Compound & System & Theory & Average length of the bonds undergoing the stretching vibration [angstrom] \\
\hline
β-Si$_3$N$_4$(0001) functionalized with NH$_2$ at 6.0/nm² and NH at 6.0/nm² & band of the symmetric N-H stretch of weakly hydrogen-bonded NH2 bonded to Si (5 modes per cell) at the reacting site before the step Ru(dmbd)(CO)3 → Ru(dmbd)(CO)2* + CO (dmbd = 2,3-dimethylbutadiene), 1.5 nm² cell & PBEsol & 1.023 \\
bare (110)-oriented Mo & band of the symmetric Mo-Cl stretch of Cl bonded to three Mo (mixed with the symmetric W-Cl stretch of Cl bonded to Mo and W; one mode per cell) at the reacting site before the step WCl4* → WCl3* + Cl* (earlier: WCl5 dissociates at its bond to Cl), 1.1 nm² cell & rev-vdW-DF2 & 2.492 \\